DFT results

## (331)-oriented pyrochlore Nb₂Hg₂O₇ surface
r2SCAN results
remark: perhaps lowered by a distortion
surface energy per unit area: 1.05 J m-2

## Ge₄Se₃S [P1̄, No. 2]
r2SCAN+rVV10 results
net magnetic moment μ: 0.00 μ_B/atom